DFT results

| compound | system | theory | mean length of the P atom's bonds to the host (in an adatom's place) [Å] | mean P–host bond distance with P in the 2nd atomic layer [Å] | mean P-host bond length, fourth atomic layer [Å] | d_avg of the P–host bonds with P in atomic layer 6 [Å] |
|---|---|---|---|---|---|---|
| H-covered GaN(0001)-2×2 with N adatoms | neutral P atom on N's site, 1.05 nm² cell | r²SCAN+rVV10 | 2.44 | 2.34 | 2.21 | 2.20 |